DFT results

According to r²SCAN + spin-orbit coupling, C8H2O3Cl2 (No. 15) has a VB spin splitting of 0.00 meV, a valence-band spin-splitting coefficient α of 0.00 eV Å, a conduction band spin-splitting energy of 0.00 meV and a coefficient α of the linear-in-k spin splitting in the conduction band of 0.00 eV Å.

At the r²SCAN level, Cs3SiF7 (No. 127) shows an E_hull of 0.0 meV per atom, an energy of cohesion of 4.50 eV/atom and a theoretical density of 4.42 g/cm3.

At the r²SCAN level, K2BaZn3F12 (R-3m) shows a saturation magnetisation μ_0M_s of 0.086 T and a spin polarisation at the Fermi level of -100 %.

According to r²SCAN+U, SrCoO3 (No. 166) has a g(EF) of 0.24 per eV per atom.